First-principles data

We ran r2SCAN+rVV10 on cubic Zr₃Ni₃As₄ [#220] and found that its volume per atom is 16 Å^3/atom.

When La2NiOsO6 [P21/c] is calculated with r2SCAN, the elastic shear modulus is 57 GPa and the Young's modulus E is 154 GPa.

We ran r2SCAN on cubic ordered GaSb₀.₁₂₅As₀.₈₇₅ [#216] and found that its magnetic moment is 0.0 Bohr magnetons per atom.

When cubic In₄SiTe₃Se [#205] is calculated with r2SCAN+rVV10, the density is 5.84 g/cm3, the decomposition energy (negative if stable) is 60 meV atom⁻¹ and the E_coh per atom is 3.22 eV atom⁻¹.

When orthorhombic SrAg₃F₆ [#65] is calculated with r2SCAN, the volume per atom is 17 Å^3/atom.

We ran PBEsol on trigonal RuPt₂ [#164] and found that its volume per atom is 14 Å^3/atom.

When orthorhombic Sb₂TeSe₂ [#62] is calculated with r2SCAN+rVV10, the formation energy per atom is -0.2 eV atom⁻¹.

We ran r2SCAN on orthorhombic TaCoSi(210) [#62] (non-spin-polarized) and found that its specific surface energy is 2.8 J m-2.